First-principles data

Within HSE06 with spin–orbit coupling, B-doped a-Ti₀.₅₀Si₀.₅₀/Si contact sample 5 (dopant on Si site 1, layer 2, coordination: 1 Ti + 4 Si) is found to have a segregation energy from the bulk of -1.05 eV and a shift of the electron barrier of 0.199 eV.
the phosphorus dopant replacing silicon at site 1 of atomic plane 3 (coordinated by 4 Si) at the interface between silicon and amorphous Ti₀.₃₃Si₀.₆₇, sample 3 was studied in r2SCAN (VASP, relaxed, k points: 4), where its segregation energy from the bulk equals -0.47 eV, its shift of the electron barrier equals -0.670 eV and its volume added by the dopant equals -2.54 Å³.